Calculated properties

Calculations on the reaction O-H* + Ta(NMe2)5 → O-Ta(NMe2)4* + HNMe2 (first ligand exchange) on chlorinated α-Al2O3(0001), with 5.1 terminal Cl and 5.1 bridging OH per nm² (1.37 nm² cell) with r2SCAN+rVV10 (remark: this method missed its lab check on barriers; a higher saddle may lie on the way) yield an activation barrier (from an intermediate) of 4.16 eV, a transition-state energy (relative to the separated reactants) of 1.54 eV and a reverse barrier (from an intermediate) of 3.19 eV.

Calculations on a C atom (bonded to H and 2 C; one of 3 alike) of intact adsorbed pyridine on bare Cu2O(111) surface (coverage 0.81 per nm²) with PBEsol ΔSCF on r2SCAN+rVV10 geometries (remark: its lab check passed, but had no case like this; another termination may be more stable; the surface is metastable, as it has a lower form; includes a rearrangement of the slab; less sure, as electrons probably drifted into a level that the hole pulls down) yield a core-level C 1s binding energy (from the vacuum level of the adsorbate-free surface, calibrated to one measured line) of 290.81 eV.

Calculations on C_i at the CoSi2(111)/Ti(0001) CSL interface (Si-terminated CoSi2) (one solute atom per 0.86 nm², matched at 7:12 surface cells, rotated by 10.9°, Ti strained by -2.2% and -2.2%) with PBEsol (remark: not checked against measurements; an idealized interface, with no sites tried inside the Ti; the partner has distorted; it's nearly two separate defects in one place; it has slipped into the other material's first layer; the interface was relaxed in a higher electronic state) yield a segregation energy from its most stable form, which pushes one Co off its site into an interstice, in bulk CoSi2 (negative if bound) (most stable site) of -4.15 eV.

Calculations on B on an interstitial site at the (011) twin boundary in C54-structured TiSi2 (one solute atom per 1.13 nm², with a the shortest axis and c the longest) with RPBE (remark: not checked against measurements; the fracture surfaces are metastable; may depend strongly on the coverage) yield a Rice-Wang change in the work of separation per solute atom (negative if embrittling) (solute at its most stable site on either fracture surface) of -1.03 eV.

Calculations on Ni on Hf's site in HfSiO4 (I41/amd) (with the pure elements as reservoirs) with HSE06 (remark: a hybrid suits this metal reservoir poorly; not checked against measurements) yield a formation energy with Fermi level at valence band top (charge -3) of 21.75 eV.

Calculations on an S vacancy with added H near the interface of amorphous HfO2 on monolayer MoS2 (1.5 Å into the monolayer MoS2 from interface 1) with HSE06+D3(BJ) (remark: one site in one model; the passivant doesn't stay bonded at the defect; its depth differs with its charge; a broken-symmetry spin state; this method missed its lab check) yield a transition level above valence band of monolayer MoS2 (+1/0) of 1.29 eV.

Calculations on the reaction SiCl* → Cl* + Si* on Ni-terminated δ-Ni2Si(100) (axes b < a < c) precovered with 15.3 Si per nm² (1.05 nm² cell) with harmonic transition-state theory on RPBE//rev-vdW-DF2 (remark: the surface itself rearranges; the barrier may be too high, as the path starts above the reactants' lowest state) yield a log10 of the forward rate constant in s⁻¹ (200 °C) of 3.4, a log10 of the forward rate constant in s⁻¹ (300 °C) of 5.1 and a log10 of the forward rate constant in s⁻¹ (400 °C) of 6.3.

Calculations on La at the C position (LaC) in 4H-silicon carbide (#186) (4H polytype, hexagonal (h) C site, charge +2, 1 unpaired electron, La relaxed off the site) with r2SCAN yield a displacement of La from the lattice site of 0.65 Å.

With r2SCAN+rVV10, we obtain for the band of the umbrella of CH3 bonded to Si (3 modes per cell) at the reacting site before the step O-SiMe3* + SiH2Cl2 → O-SiH2Cl* + SiMe3Cl (earlier: SiMe3(NMe2) binds at O-H and loses NMe2 as HNMe2) on α-cristobalite SiO2(101) surface with 4.9 single silanol groups per nm² (1.6 nm² cell) (remark: such values missed their lab check in r2SCAN+rVV10) a harmonic wavenumber of the band's lowest mode of 1268 cm-1 and a harmonic wavenumber of the band's highest mode of 1279 cm-1.

With G0W0@ωB97X-D3(BJ)//ωB97X-D3(BJ), we obtain for gaseous BH(NH2)2 (name: diaminoborane) a binding energy of occupied level 7 (counted from the highest, with levels of like energy grouped) of 17.9 eV.

Calculations on diffusion of the interstitial H in bulk B20 CoSi with RPBE (remark: the same calculation in r2SCAN missed its lab check) yield a migration barrier of 0.86 eV.

With r2SCAN, we obtain for a Ga atom (bonded to 4 O; 3.29 Å from the defect) at interstitial H (charge +1; as a hydroxyl; nearest metals Ga at 2.4 Å, Ga at 2.4 Å, Zn at 2.6 Å, Zn at 2.7 Å and In at 2.8 Å) in amorphous multicomponent oxide with In, Ga and Zn cations in a mole ratio of 1:2:1 (remark: such values missed their lab check; a learned potential made the glass) a quadrupole coupling C_Q of ⁷¹Ga of -19.7 MHz and a field-gradient asymmetry η of 0.63.

With PBEsol on HSE06 geometries, we obtain for Sr on Hf's site next to interstitial Li in monoclinic HfO2 (P21/c) (charge 0, spin 1/2, about C1 symmetry, nucleus: Hf with 7 O at 2.02 to 2.21 Å, 2.2 Å from the atom with the most spin) (remark: this charge is never the stable one) a net spin on the atom (in its Voronoi cell) of -0.003 electrons.

Calculations on Bi diffusion by exchange with a vacancy in TaN (tantalum nitride) (#189) (on Ta's site, paired with a vacancy of Ta, rich limits set by the pure elements or spontaneous vacancies, ignoring other compounds) with r2SCAN (remark: this method missed its lab check; may not be converged with the cell's size; diffusion in real samples may be far faster) yield an activation energy of diffusion with equilibrium vacancies (Ta-rich) of 7.65 eV and an activation energy of diffusion with equilibrium vacancies (N-rich) of 4.95 eV.

With r2SCAN with HSE06 band edges, we obtain for an interstitial Ta atom (Ta_i) in cubic lanthanum oxide (with the pure elements as reservoirs) (remark: a lower state may be missing; an unsure finite-size correction; not checked against measurements) a formation energy with Fermi level in mid gap of -0.44 eV and a most stable charge with Fermi level in mid gap of 5 e.

With r2SCAN, we obtain for Hf diffusion by exchange with a vacancy in V2AlC (vanadium aluminum carbide) (#194) (on Al's site, paired with a vacancy of Al) (remark: this method missed its lab check) an activation energy of diffusion at a fixed vacancy concentration of 0.99 eV.

Calculations on neodymium-doped TiO2 anatase (2 Nd in place of titanium and 1 vacant oxygen site in 16 formula units) (lowest arrangement found, stress-free, space group Pm, the ideal anatase cell's axes a ≤ b, single domain at 0 K and fixed strain) with LDA (remark: the same calculation in r2SCAN+rVV10 missed its lab check; the anatase cell is partly reconstructed; a very soft mode makes the permittivity uncertain along one axis; functionals give different space groups; the cell is polar, so this may be a frozen ferroelectric's response) yield a lowest principal static permittivity of 23.0, a middle principal static permittivity of 36.5 and a highest principal static permittivity of 107.

Calculations on an H atom (of a hydroxyl; nearest O at 0.986 and 1.98 Å; its O has In at 2.15 Å (which has 5 O), In at 2.20 Å (6 O), In at 2.25 Å (6 O)) at interstitial H (charge +1; as a hydroxyl; nearest metals In at 2.5 Å, In at 2.7 Å, Ga at 2.7 Å, In at 2.7 Å and In at 2.9 Å) in amorphous oxide of In and Ga in the atomic ratio 2:1 with r2SCAN (remark: such values missed their lab check, which had only other elements; a learned potential made the glass) yield a quadrupole coupling C_Q of ²H of 0.230 MHz and a field-gradient asymmetry η of 0.06.

Calculations on interstitial Mn in zinc-blende SiGe (F-43m) (an ordered alloy, charge +2, spin 5/2, about Td symmetry, nucleus: Si with 4 Ge at 2.40 Å, 6.07 Å from the atom with the most spin, mean of 12 alike) with DD-PBE0 on HSE06 geometries yield a net spin on the atom (in its Voronoi cell) of 0.007 electrons.

With HSE06, we obtain for oxygen interstitial near the heterointerface of an amorphous Al2O3 film on amorphous SiO2 (3.4 Å into the amorphous Al2O3 from interface 1, bonded to 1 O + 1 Si at charge +1, bonded to 2 Si at charge -2) (remark: one site in one model; a metastable level; the defect moves or rebonds away from this site; its depth differs with its charge; this method missed its lab check) a transition level above valence band of amorphous Al2O3 (0/-1) of 2.87 eV, a transition level below conduction band of amorphous Al2O3 (0/-1) of 2.57 eV, a transition level above valence band of amorphous SiO2 (0/-1) of 3.39 eV and a transition level below conduction band of amorphous SiO2 (0/-1) of 4.08 eV.

Calculations on Pb at the Mg position (PbMg) in MgO (magnesium oxide) (charge 0, atom: Mg with 6 O at 1.95 to 2.13 Å, 4.3 Å from the defect) with r2SCAN ΔSCF (remark: such values missed their lab check, which had only other elements; the frozen core may make Mg's shifts 10 to 20% too large) yield a core-level Mg 2p binding-energy shift (relative to the perfect crystal) of -0.37 eV, an initial-state part of the Mg 2p shift (relative to the perfect crystal) of -0.29 eV and a final-state (screening) part of the Mg 2p shift (relative to the perfect crystal) of -0.08 eV.

With optB88-vdW//rev-vdW-DF2, we obtain for AlH3–N(CH3)3 bond cleavage in adsorbed AlH3(N(CH3)3) on Mo(110) precovered by 8.0 Cl/nm², giving AlH3* + N(CH3)3* (1.12 nm² cell) (remark: the same calculation in rev-vdW-DF2 missed its lab check on clean surfaces' barriers; the barrier may be too high, as the path starts above the reactants' lowest state; the layer rearranges into a higher form than its reference, and a lower one may exist; the clean surface was searched harder than the layer; only an estimate, as no saddle converged) an energy of the transition state less that on the clean surface, both relative to the gas of 2.54 eV.

With harmonic transition-state theory on rev-vdW-DF2, we obtain for CH3CH(CH3)OH* dissociation to CH3C(CH3)OH* + H* on Cl/Ir(111) with 7.8 Cl atoms/nm² (1.03 nm² cell) (remark: this method missed its lab check on clean surfaces' barriers; the layer rearranges into a higher form than its reference, and a lower one may exist; the barrier may be too high, as the path starts above the reactants' lowest state; the search may have missed a lower arrangement of the layer; the barrier may be too low, as DFT didn't follow the whole path; may be too fast, as any rise to the separated fragments isn't counted) a log10 of the forward rate constant in s⁻¹ (200 °C) of 7.2, a log10 of the forward rate constant in s⁻¹ (300 °C) of 8.2 and a log10 of the forward rate constant in s⁻¹ (400 °C) of 9.0.

With PBEsol on HSE06 geometries, we obtain for interstitial H (charge +1; 3.3 Å into the 4H-SiC from the interface; nearest its centre are H at 0.0 Å, C at 1.1 Å and Si at 1.8 Å) in a stack of SiO2/4H-SiC(11-20) structure after nitridation (remark: atoms' shifts narrowly missed their lab check; one small model of the interface) an initial-state Si 2p binding-energy shift caused by the defect (mean over 2 atoms 2.6 Å from the defect's centre) of 0.48 eV, an initial-state C 1s binding-energy shift caused by the defect (one atom 2.7 Å from the defect's centre) of 0.52 eV, an initial-state Si 2p binding-energy shift caused by the defect (one atom 2.8 Å from the defect's centre) of 0.44 eV, an initial-state C 1s binding-energy shift caused by the defect (one atom 2.9 Å from the defect's centre) of 0.49 eV, an initial-state Si 2p binding-energy shift caused by the defect (one atom 3.0 Å from the defect's centre) of 1.01 eV and an initial-state C 1s binding-energy shift caused by the defect (one atom 3.1 Å from the defect's centre) of 0.61 eV.